Computed values

electron-induced heterolytic cleavage PbOF → PbO⁺ + F⁻ in the gas phase by r2SCAN-D4//ωB97X-D3(BJ) (remark: not checked against measurements) -> thermochemical threshold energy at 0 K 8.79 eV
gas-phase dissociative electron attachment e⁻ + NiCp2 → NiCp⁻ + Cp by ωB97M-V//ωB97X-D3(BJ) (remark: not checked against measurements; a ground state's spin is unsure) -> thermochemical threshold energy at 0 K 2.77 eV
gas-phase dissociative ionization e⁻ + MoCp(CO)3 → MoCp(CO)2 + CO⁺ + 2 e⁻ by ωB97M-V//ωB97X-D3(BJ) (remark: not checked against measurements) -> thermochemical threshold energy at 0 K 16.15 eV
gas-phase dissociative attachment (e + InH₂(NH₃) → H + InH(NH₃)⁻, anion made up of weakly associated fragments) by r2SCAN-D4//ωB97X-D3(BJ) (remark: not checked against measurements) -> thermochemical threshold energy at 0 K 1.54 eV